First-principles data

Within r2SCAN meta-GGA, half-Heusler CoNbSb is found to have an energy of formation of -0.20 eV/atom. Within r2SCAN+rVV10, Mo₂Se₅ (space group P1) is found to have an energy of formation of -0.63 eV/atom. In₃Lu₂P₅ (space group Cmc2₁) was studied in r2SCAN+rVV10, where its energy of formation equals -0.66 eV/atom. AuO₂Sb (space group P-1) was studied in r2SCAN+rVV10, where its energy of formation equals -1.11 eV/atom. Within r2SCAN meta-GGA, Ag₃Bi₂Cs₃ (space group Cmcm) is found to have an energy of formation of -0.32 eV/atom. As measured, V2O4 (P21/c) has a formation enthalpy of -342 kcal/mol (298 K). Within r2SCAN+rVV10, O₂V(B) is found to have an energy of formation of -2.67 eV/atom. Within r2SCAN meta-GGA, Y4ZrSi (space group Cm) is found to have an energy of formation of -0.27 eV/atom. Fe₅Ni₅Si₆ (space group Amm2) was studied in r2SCAN meta-GGA, where its energy of formation equals -0.36 eV/atom.